First-principles data

At the DFT (r2SCAN) level, YAg3Al2 (P6/mmm) shows a magnetic moment of 0.0 μB/atom.
At the r2SCAN+rVV10 level, orthorhombic CrSI (Pmmn, No. 59) (remark: the magnetic order is undecided) shows a magnetic moment of 1.0 μB/atom.
At the r2SCAN+rVV10 level, Na2SrO2 (P-3m1) shows a magnetic moment of 0.0 μB/atom.
At the hybrid DFT (HSE06) level, cubic Ba<sub>2</sub>GaTaO<sub>6</sub> (Fm-3m, No. 225) shows a magnetic moment of 0.0 μB/atom.